Simulation summary

infinite-layer LaNiO₂, under biaxial strain of -3% in the (100) plane by PBEsol+DMFT (remark: doubtful: the differences between the cells may be largely numerical noise or rounding) => mass enhancement m*/m 9.049